Simulation summary

Within HSE06, the F_i defect in InP is found to have a minimum F–P interatomic distance in charge state +1 of 1.71 Å and a minimum F–In interatomic distance in charge state -1 of 2.40 Å.